Calculated properties

## BaGeAs2O8 (C2/m), -1.6% biaxial strain in the (001) plane
r2SCAN results
lowest photon energy hν with α ≥ 10 μm⁻¹: 5.408 eV
R at 589 nm: 8.686 %
real part of the complex refractive index at 589 nm: 1.836
k (589 nm): 0.000
real part of the complex refractive index at 193 nm: 2.231
k (193 nm): 0.407